| Compound | Case | Functional | Mean Y-C bond length [Å] | Shortest intermolecular H-H contact [Å] | Shortest intermolecular C-H contact [Å] | Shortest intermolecular C-C contact [Å] |
|---|---|---|---|---|---|---|
| solid Y(C17H29)(C8H8) | molecular crystal, space group P21/c, 4 formula units per primitive cell | rev-vdW-DF2 | 2.582 | 2.09 | 2.76 | 3.35 |